Computed values

At the PBEsol level, Ag3LaGa2O6 (C2/m) (remark: doubtful: the cell and its end members may not have kept one structure) shows an energy of mixing from AgGaO2 and AgLaO2 in the R-3m structure of 82.05 meV/atom.